Simulation summary

formula	space group	system	theory	remark	result
polar Pca2₁ HfO₂ containing Ca on 3.12% of cation sites together with compensating O-site vacancies on 1.56% of O sites	-	(111) film, +2% biaxial strain, Hf₃₁CaO₆₃ SQS cell, homogeneous polarization switching via Pbcm with O crossing the cation planes	HSE06 on r²SCAN+rVV10 geometries	-	calculated energy band gap (at the transition state) 5.09 eV
amorphous InGaO_x (In/Ga = 3/1)	-	In atom (bonded to 5 O; 2.70 Å from the defect) at interstitial H (charge +1; as a hydroxyl; nearest metals In at 2.4 Å, Ga at 2.6 Å, In at 2.7 Å, In at 2.9 Å and Ga at 3.2 Å)	HSE06 on r²SCAN geometries	such values missed their lab check, which had only other elements; a learned potential made the glass	nuclear quadrupole interaction constant C_Q(¹¹⁵In) -375 MHz
polar orthorhombic (Pca21) ZrO2 with Ge on 6.25% of the cation sites	-	clamped to the polar phase's (111) plane at -2% biaxial strain, in its own lowest orientation, one quasi-random Zr30Ge2O64 cell	r²SCAN+rVV10	-	volume per cation site 33.15 Å³; mean biaxial stress (tension positive) -7.8 GPa
•Si≡O3 defect near the interface of SiO₂ on Si-strained Si₀.₇₅Ge₀.₂₅(001)	-	3.6 Å into the amorphous SiO2 from interface 2, total charge 0, reaction: Si• + HF → Si-F + H	HISS	one path at one site in one model; the released atom ends up bonded, not free; not checked against measurements	E_IS − E(DB⁰) − E(HF, gas) -0.36 eV; relative energy of the transition state (zero: separated neutral dangling bond and HF gas molecule) 0.84 eV; energy of the separated products relative to the separated reactants -1.14 eV
amorphous mixed oxide of indium, gallium and zinc in the atomic proportions 3:1:2	-	O atom (bonded to 1 In, 1 Ga and 2 Zn; 2.85 Å from the defect) at interstitial H (charge -1; as a hydroxyl; nearest metals Zn at 2.3 Å, Ga at 2.4 Å, Zn at 2.7 Å, In at 2.8 Å and Ga at 2.8 Å)	LAK on r²SCAN geometries	such values missed their lab check; a learned potential made the glass; it may ionize in a larger cell; metals trap two of the electrons, and in HSE06 such forms are almost never as stable as charge +1; includes a lasting rearrangement of the glass	nuclear quadrupole coupling constant C_Q of ¹⁷O -1.96 MHz
methylated amorphous SiO₂ as a model for SiOCH, with 2.8 Si–CH₃ nm⁻² and 1.4 OH nm⁻²	-	inhibitor layer of butanoic acid (bound by nPrCOOH + OH* → C4H7O2* + H2O), A = 1.45 nm² per cell	HSE06-D3(BJ)//r²SCAN+rVV10	r2SCAN+rVV10 missed its lab check on layers' densities and losses; another form might fill its gaps; one patch of a glass that a learned potential made; the slab may have a lower form	reaction energy per molecule for raising the grafting density from 0 to 0.7 nm⁻² -0.17 eV; reaction energy per molecule for raising the grafting density from 0.7 to 1.4 nm⁻² 0.79 eV
tetragonal ordered Ge₀.₂₅Si₀.₇₅	P4̄m2	Nb dopant on a Ge site, ordered alloy	DD-RSH-CAM	less sure for a partly filled d or f shell; this method missed its lab check	(+1/0) thermodynamic transition level above the valence band edge 0.27 eV; (+1/0) thermodynamic transition level below the conduction band edge 0.63 eV; (0/-1) thermodynamic transition level above the valence band edge 0.52 eV; (0/-1) thermodynamic transition level below the conduction band edge 0.38 eV
fluorinated w-ZnO(101̄0) (11.9 F/nm²)	-	reaction Zn* + 2 F* + 2 Ga(NMe2)3(g) → Zn vacancy + Zn(NMe2)2(g) + 2 GaF(NMe2)2(g) at a top Zn atom (originally bonded to 4 F and 1 O), surface area of 1.34 nm² per cell	RPBE//r²SCAN+rVV10	r2SCAN+rVV10 missed its lab check on which materials etch; the last uptake includes an O atom's return to its site; the surface is metastable, as it has a lower form	energy of the overall reaction per atom removed 0.94 eV
SiI3CH3 adsorbed on Si-terminated TaSi2(10-12)	-	-	detailed balance with unit sticking on optB88-vdW//rev-vdW-DF2	the same calculation in rev-vdW-DF2 missed its lab check on binding energies	log10 of the rate constant for desorption in s⁻¹ at 200 °C 10.2; log10 of the rate constant for desorption in s⁻¹ at 300 °C 11.4; log10 of the rate constant for desorption in s⁻¹ at 400 °C 12.1
gaseous GaEt3(OH2)	-	-	PBE0-D3(BJ)	-	shortest Ga-C distance, centre to ligand 1.976 angstrom; d_max(Ga-C), center to ligand 1.989 angstrom; Ga-O bond length (central atom to ligand) 2.265 angstrom; intrinsic atomic orbital charge on the central Ga 0.83 e; q(Ga) of the central atom from Bader analysis 1.35 e
silicon (001) (clean, 2x1 reconstruction)	-	band of the rock of SiH3 bonded to Ge (2 modes per cell) at the reacting site after the step SiH4(g) → SiH3* + H* (at neighbouring atoms of two dimers in one row (bare Ge and bare Ge)), in-plane cell area of 2.4 nm²	DFT-PBEsol	not checked against measurements; the product may have lower forms	infrared intensity per cell for polarization perpendicular to the surface 0.3 km/mol
non-crystalline HfF₄	-	reaction Hf* + 4 F* + Zn(C2H5)2(g) → Hf vacancy + HfF3(C2H5)(g) + ZnF(C2H5)(g) at a top Hf atom (originally bonded to 6 F), surface area of 1.39 nm² per cell	rev-vdW-DF2//r²SCAN+rVV10	r2SCAN+rVV10 missed its lab check on which materials etch; one site of one small amorphous model	energy of the overall reaction per atom removed 3.23 eV
monoclinic (P21/c) HfO2 with La on 6.25% of the cation sites and compensating vacancies on 1.56% of the O sites	-	clamped to the polar phase's (001) plane at -2% biaxial strain, in its own lowest orientation, one quasi-random Hf30La2O63 cell	r²SCAN+rVV10	not checked against measurements	shortest lattice parameter of the pseudocubic cell 4.943 angstrom; intermediate pseudo-cubic cell parameter 5.158 angstrom; longest cell edge in the pseudocubic setting 5.341 angstrom
the gas-phase ion-pair formation e⁻ + GeClBr2 → GeBr2⁺ + Cl⁻ + e⁻	-	-	PBE0-D3(BJ)//ωB97X-D3(BJ)	not checked against measurements	thermodynamic energy threshold E_thr at 0 K 8.14 eV
bare RuAl(110)	-	C atom (bonded to H and 2 C, and to Ru of the surface; one of 3 alike) of intact adsorbed pyridine, coverage 1.00 per nm²	RPBE ΔSCF on r²SCAN+rVV10 geometries	not checked against measurements	core-level C 1s binding-energy shift (relative to C bonded to H and 2 C in gaseous pyridine, 1.39 and 1.39 Å from its heavy neighbours, after adding the adsorbate-free surface's work function) -2.13 eV
Ge on Se's site in free-standing monolayer 2H-WSe2	-	-	hybrid DFT (HSE06)	such values missed their lab check	(+1/0) thermodynamic transition level above the valence band edge -0.12 eV; (+1/0) thermodynamic transition level below the conduction band edge 2.20 eV; ε(+1/0) vs. vacuum -5.60 eV; (0/-1) thermodynamic transition level above the valence band edge 0.92 eV; (0/-1) thermodynamic transition level below the conduction band edge 1.16 eV; ε(0/-1) vs. vacuum -4.55 eV
monoclinic HfO₂(1̄11) with hydroxyl coverages of 2.3 OH/nm² (terminal) and 2.3 OH/nm² (bridging)	-	reaction O-H* + SiPh(OMe)3 → O-SiPh(OMe)2* + MeOH (first ligand exchange), A = 1.31 nm² per surface cell	HSE06-D3(BJ)//r²SCAN+rVV10	not checked against measurements	adsorption energy of the reactant before it reacts (negative values mean binding) -2.46 eV; E_rxn (separated products vs. separated reactants) -2.27 eV; energy of reaction from isolated reactants to adsorbed products, before any product desorbs -3.42 eV; ΔE_des of the gaseous product 1.15 eV
W(100) without adsorbates	-	one impact of a neutral 8 eV He atom, incident along the normal, on a line that passes 1.36 Å from W at the top and 1.23 Å from W 1.5 Å below the top, slab at 0 K, at the moment of the greatest force on the projectile	r²SCAN+rVV10 on r²SCAN geometries	not checked against measurements; one trajectory, not a mean	potential energy relative to the slab at rest and the projectile at infinity 6.34 eV
amorphous In-Ga-Zn oxide (In:Ga:Zn = 1:1:4)	-	O atom (of a hydroxyl; neighbours Zn at 2.01 Å (which has 4 O), Zn at 2.12 Å (4 O), In at 2.14 Å (5 O); H at 1.011 Å; 1.01 Å from the defect) at interstitial H (charge +1; as a hydroxyl; nearest metals Zn at 2.3 Å, Zn at 2.4 Å, Zn at 2.4 Å, In at 2.5 Å and Zn at 2.6 Å)	LAK ΔSCF on r²SCAN geometries	a learned potential made the glass; includes a lasting rearrangement of the glass; without the cell's charged background, about 0.2 eV higher per unit of positive charge	O 1s BE shift vs. mean O BE of the defect-free film 1.57 eV
aqueous conversion of [Ge(C3H2O4)(OH)3(H2O)]⁻ (distorted octahedral, singlet, ligand bound by 2 carboxyl O) to [Ge(C3H2O4)(OH)3]⁻ (trigonal bipyramidal, singlet, ligand bound by 2 carboxyl O)	-	balanced by liquid water; ligand, in any protonation state: malonate	r²SCAN-D4/SMD//B3LYP-D4 with no outer waters	not checked against measurements	standard Gibbs free energy change at 25 °C -13.2 kJ/mol
elementary step CH₃CH₂CH₂C* → CH₃CH₂CHC* + H* at the Al/Rh-terminated (110) surface of RhAl	-	-	harmonic transition-state theory on rev-vdW-DF2	this method missed its lab check on barriers	log10 of the forward rate constant in s⁻¹ at 200 °C 8.3; log10 of the forward rate constant in s⁻¹ at 300 °C 9.0; log10 of the forward rate constant in s⁻¹ at 400 °C 9.5; common logarithm of the rate constant of the back reaction in s⁻¹ per site, at 300 °C and unit coverages 6.4
amorphous hydrogenated silicon with 10 at.% hydrogen content (simulated as H₁₂Si₁₀₈)	-	reaction Si-Si + H2 → Si-H + H-Si of one molecule with one Si-Si bond, one typical site, d(Si–Si) = 2.44 Å, attacked Si bound to 4 Si, leaving Si to 4 Si, ∠(attacked–leaving–neighbor) = 99°, 107°, 132°	rev-vdW-DF2 on r²SCAN+rVV10 geometries	barely checked against measurements; a learned potential made the glass; other bonds change too; some cells of the glass have a lower form; probably about 0.2 eV too low, to judge by coupled cluster on molecules; the highest of 4 saddles	energy of the transition state with respect to the separated reactants (free molecule and glass) 2.14 eV
reaction [SiF₃–OB(OH)₃]⁻(aq) + OH⁻(aq) (Si–O cleavage, borosilicate glass cluster model)	-	explicit solvation by 3 further H2O, 1 mol/L etchant, second pathway other than the lowest identified, proceeding associatively	ωB97M-V/SMD//B3LYP-D4	this method missed its lab check; continuum solvation is poor at so high a charge	Gibbs free energy barrier at 25 °C (largest rise from the reactants or any preceding minimum) 65.1 kJ/mol
isolated neutral Be–Ge diatomic system	-	lowest-energy state found, zero impact parameter, as a function of c.m. collision energy	scalar-relativistic ωB97M-V	not checked against measurements	minimum interatomic separation R_min in a collision at 1000 eV 0.3067 angstrom; minimum interatomic separation R_min in a collision at 3000 eV 0.1855 angstrom